K₂CdO₂ (Pbcn), O interstitial / r2SCAN meta-GGA / O binding energy (one added atom) 0.11 eV / ΔV_rel(O_i) 12.0 Å3 / change in the cell's net magnetic moment due to a single oxygen interstitial 0.00 μB